Calculated properties

We ran r2SCAN and HSE06 on LaYbO3 (lanthanum ytterbium oxide) in Pnma and found that its position of the strongest infrared absorption band is 226 cm⁻¹, its integrated intensity of the strongest infrared absorption band is 709 km/mol, its IR intensity summed over all modes is 4535 km/mol and its wavenumber of the highest-lying longitudinal polar phonon is 612 cm⁻¹.